| compound | symmetry | case | observed | functional | energy of formation [eV per atom] |
|---|---|---|---|---|---|
| tetragonal MnPt₂ | I4/mmm, No. 139 | - | - | r2SCAN | -0.55 |
| CaFeRuO4 | P21/m | - | - | r2SCAN+U | -1.93 |
| monoclinic Mo₃Al₄B₂ | C2, No. 5 | - | - | r2SCAN | -0.25 |
| triclinic TeSO | P1̄, No. 2 | - | - | r2SCAN+rVV10 | -0.56 |
| tetragonal HfTa₂W₄ | I4/mmm, No. 139 | - | - | r2SCAN | -0.01 |
| orthorhombic TaSi | Pnma, No. 62 | no spin | - | r2SCAN | -0.42 |
| monoclinic LiB₃O₅ (lithium triborate) | P2₁, No. 4 | - | LiB3O5 (orthorhombic, Pna21): formation enthalpy = -2335.9 kJ/mol (298 K) | r2SCAN | -2.51 |
| triclinic FePtInO₅ | P1, No. 1 | - | - | r2SCAN+U | -1.41 |
| Cr6PdGa4 | I4/mmm | - | - | r2SCAN | -0.16 |
| Ni3CuGaGe3 | Pm | - | - | r2SCAN+rVV10 | -0.20 |
| rhombohedral MgCrP | R3̄m, No. 166 | - | - | r2SCAN | -0.39 |
| monoclinic Al₂MoO₆ | P2₁/c, No. 14 | - | - | r2SCAN | -2.74 |